First-principles data

GFN1-xTB (tight binding) predicts that In4AlP4As (I-4m2) has a C44 of 28.69 GPa, a polycrystalline Poisson's ratio ν (Hill average) of 0.343, an empirically estimated Vickers hardness of 3.507 GPa, a longitudinal sound speed in the polycrystalline material of 4.669 km s⁻¹, a transverse acoustic velocity vT in polycrystalline form of 2.284 km s⁻¹ and an elastic Debye temperature θD of 259.3 K.

SevenNet-0 (machine-learned potential) predicts that AgPtPd2 (P4/mmm, no. 123) has a C44 of 62.70 GPa, a polycrystalline Poisson's ratio ν (Hill average) of 0.368, a longitudinal sound speed in the polycrystalline material of 4.053 km s⁻¹, a transverse acoustic velocity vT in polycrystalline form of 1.852 km s⁻¹ and an elastic Debye temperature θD of 246.2 K.

PET-MAD-S 1.6+D3(BJ) (machine-learned potential) predicts that Al4InAs4P (R3m, no. 160) has a C44 of 33.23 GPa, a polycrystalline Poisson's ratio ν (Hill average) of 0.268, an empirically estimated Vickers hardness of 5.708 GPa, a longitudinal sound speed in the polycrystalline material of 5.480 km s⁻¹, a transverse acoustic velocity vT in polycrystalline form of 3.083 km s⁻¹ and an elastic Debye temperature θD of 358.6 K.

PET-MAD-S 1.6 (machine-learned potential) predicts that ZnHg2SSe2 (P3m1, no. 156) has a C44 of 15.18 GPa, a polycrystalline Poisson's ratio ν (Hill average) of 0.352, a longitudinal sound speed in the polycrystalline material of 3.298 km s⁻¹, a transverse acoustic velocity vT in polycrystalline form of 1.575 km s⁻¹ and an elastic Debye temperature θD of 177.8 K.

DFT (PBEsol) predicts that Au2ScYGe2 (P3m1, no. 156) has a C44 of 60.17 GPa, a polycrystalline Poisson's ratio ν (Hill average) of 0.291, a longitudinal sound speed in the polycrystalline material of 4.312 km s⁻¹, a transverse acoustic velocity vT in polycrystalline form of 2.341 km s⁻¹ and an elastic Debye temperature θD of 290.2 K.

PET-OMat-S (machine-learned potential) gives RuSc2Ca (P4/mmm, no. 123) a C44 of 21.24 GPa, a polycrystalline Poisson's ratio ν (Hill average) of 0.291, a longitudinal sound speed in the polycrystalline material of 4.731 km s⁻¹, a transverse acoustic velocity vT in polycrystalline form of 2.570 km s⁻¹ and an elastic Debye temperature θD of 295.9 K.

PET-OMat-S (machine-learned potential) predicts that InVHf2 (P4/mmm, no. 123) has a C44 of 70.22 GPa, a polycrystalline Poisson's ratio ν (Hill average) of 0.314, a longitudinal sound speed in the polycrystalline material of 3.886 km s⁻¹, a transverse acoustic velocity vT in polycrystalline form of 2.025 km s⁻¹ and an elastic Debye temperature θD of 248.5 K.

PET-OMat-S (machine-learned potential) predicts that ZnLa2Ca (P4/mmm, no. 123) has a C44 of 20.69 GPa, a polycrystalline Poisson's ratio ν (Hill average) of 0.238, a longitudinal sound speed in the polycrystalline material of 3.183 km s⁻¹, a transverse acoustic velocity vT in polycrystalline form of 1.867 km s⁻¹ and an elastic Debye temperature θD of 190.6 K.

DFT (PBEsol) predicts that HgCd2S2Se (R3m) has a C44 of 13.59 GPa, a polycrystalline Poisson's ratio ν (Hill average) of 0.374, a longitudinal sound speed in the polycrystalline material of 3.599 km s⁻¹, a transverse acoustic velocity vT in polycrystalline form of 1.615 km s⁻¹ and an elastic Debye temperature θD of 182.9 K.

MACE-MPA-0 (machine-learned potential) predicts that GaAuZr4N2 (P-6m2, no. 187) has a C44 of 65.13 GPa, a polycrystalline Poisson's ratio ν (Hill average) of 0.318, a longitudinal sound speed in the polycrystalline material of 5.337 km s⁻¹, a transverse acoustic velocity vT in polycrystalline form of 2.760 km s⁻¹ and an elastic Debye temperature θD of 361.9 K.

PET-MAD-S 1.6 (machine-learned potential) predicts that W3Nb2Al (P4/mmm, no. 123) has a C44 of 69.65 GPa, a polycrystalline Poisson's ratio ν (Hill average) of 0.324, a longitudinal sound speed in the polycrystalline material of 4.715 km s⁻¹, a transverse acoustic velocity vT in polycrystalline form of 2.405 km s⁻¹ and an elastic Debye temperature θD of 315.8 K.

PET-OMAD-S (machine-learned potential) gives Cu2ScMg (P6_3/mmc, no. 194) a C44 of 32.52 GPa, a polycrystalline Poisson's ratio ν (Hill average) of 0.306, a longitudinal sound speed in the polycrystalline material of 5.169 km s⁻¹, a transverse acoustic velocity vT in polycrystalline form of 2.733 km s⁻¹ and an elastic Debye temperature θD of 359.6 K.

WC gives AlAuZr (F-43m, no. 216) a C44 of 65.40 GPa, a polycrystalline Poisson's ratio ν (Hill average) of 0.305, a longitudinal sound speed in the polycrystalline material of 4.901 km s⁻¹, a transverse acoustic velocity vT in polycrystalline form of 2.594 km s⁻¹ and an elastic Debye temperature θD of 315.6 K.

PET-OMAD-S (machine-learned potential) gives 3R-AlAgO2 (pressure: 3 GPa) a C44 of 17.66 GPa and a polycrystalline Poisson's ratio ν (Hill average) of 0.342.

PET-OMAD-S (machine-learned potential) gives MgSnN2 (P3m1) a C44 of 49.82 GPa, a polycrystalline Poisson's ratio ν (Hill average) of 0.289, a longitudinal sound speed in the polycrystalline material of 6.307 km s⁻¹, a transverse acoustic velocity vT in polycrystalline form of 3.434 km s⁻¹ and an elastic Debye temperature θD of 472.6 K.

PET-MAD-S 1.6 (machine-learned potential) predicts that AlGeO3 (P-31m, no. 162) has a C44 of 41.62 GPa, a polycrystalline Poisson's ratio ν (Hill average) of 0.277, a longitudinal sound speed in the polycrystalline material of 7.379 km s⁻¹, a transverse acoustic velocity vT in polycrystalline form of 4.101 km s⁻¹ and an elastic Debye temperature θD of 599.1 K.

SevenNet-0 (machine-learned potential) predicts that BaCsCO3F (P-6m2, no. 187) has a C44 of 11.53 GPa, a polycrystalline Poisson's ratio ν (Hill average) of 0.302, a longitudinal sound speed in the polycrystalline material of 3.680 km s⁻¹, a transverse acoustic velocity vT in polycrystalline form of 1.959 km s⁻¹ and an elastic Debye temperature θD of 237.8 K.

BEEF-vdW predicts that SnInLaSr (F-43m, no. 216) has a C44 of 28.61 GPa and a polycrystalline Poisson's ratio ν (Hill average) of 0.314.

PET-OMat-S (machine-learned potential) predicts that CuPtMg4Ge2 (P-6m2, no. 187) has a C44 of 33.92 GPa, a polycrystalline Poisson's ratio ν (Hill average) of 0.298, a longitudinal sound speed in the polycrystalline material of 4.499 km s⁻¹, a transverse acoustic velocity vT in polycrystalline form of 2.413 km s⁻¹ and an elastic Debye temperature θD of 306.5 K.

PET-OMAD-S (machine-learned potential) gives Ga4CdSb4S (R3m, no. 160) a C44 of 20.71 GPa, a polycrystalline Poisson's ratio ν (Hill average) of 0.287, a longitudinal sound speed in the polycrystalline material of 3.873 km s⁻¹, a transverse acoustic velocity vT in polycrystalline form of 2.115 km s⁻¹ and an elastic Debye temperature θD of 231.9 K.

MACE-MPA-0 (machine-learned potential) predicts that MoW5N6 (P-6m2, no. 187) has a C44 of 189.8 GPa, a polycrystalline Poisson's ratio ν (Hill average) of 0.308, a longitudinal sound speed in the polycrystalline material of 7.030 km s⁻¹, a transverse acoustic velocity vT in polycrystalline form of 3.704 km s⁻¹ and an elastic Debye temperature θD of 575.0 K.

SevenNet-l3i5 (machine-learned potential) gives CuBa2LiO4 (P4/mmm, no. 123) a C44 of 40.62 GPa, a maximum zone-centre phonon frequency ω_max of the modelled cell of 526.8 1/cm, a polycrystalline Poisson's ratio ν (Hill average) of 0.269, a longitudinal sound speed in the polycrystalline material of 4.906 km s⁻¹, a transverse acoustic velocity vT in polycrystalline form of 2.759 km s⁻¹ and an elastic Debye temperature θD of 363.4 K.

Stillinger-Weber (force field) gives Zn6HgCdSe8 (P3m1, no. 156) a C44 of 22.72 GPa, a polycrystalline Poisson's ratio ν (Hill average) of 0.308, a longitudinal sound speed in the polycrystalline material of 4.129 km s⁻¹, a transverse acoustic velocity vT in polycrystalline form of 2.176 km s⁻¹ and an elastic Debye temperature θD of 251.3 K.

MACE-MPA-0+D3(BJ) (machine-learned potential) gives AlIn3As2Sb2 (P3m1, no. 156) a C44 of 15.36 GPa, a polycrystalline Poisson's ratio ν (Hill average) of 0.339, an empirically estimated Vickers hardness of 2.704 GPa, a longitudinal sound speed in the polycrystalline material of 3.719 km s⁻¹, a transverse acoustic velocity vT in polycrystalline form of 1.837 km s⁻¹ and an elastic Debye temperature θD of 197.8 K.